Simulation summary

Task: estimate the GGA-PBEsol result for HfVCN (P-6m2).
Answer: atomic volume 10.1 Å³/atom